First-principles data

## HfLi2Na6O6 (space group No. 1)
GGA-PBEsol results
remark: doubtful: the cell and its end members may not have kept one structure
mixing energy relative to Li8HfO6 and Na8HfO6 in the R-3 structure: -1.368 meV per atom

## HfLi3Na5O6 (space group No. 146)
HSE results
remark: doubtful: it includes the strain energy of another functional's geometry
mixing energy relative to Li8HfO6 and Na8HfO6 in the R-3 structure: 6.688 meV per atom